Computed values

Task: estimate the HSE06 on r2SCAN geometries result for an In atom (bonded to 6 O at 2.10 to 2.43 Å) (the lower in coupling of 2 such) in InGaZnO$_4$ in the amorphous phase (quenched sample no. 6, free of defects) (remark: such values missed their lab check, which had only other elements; a learned potential made the glass).
Answer: quadrupole coupling constant C_Q of ¹¹⁵In -176 MHz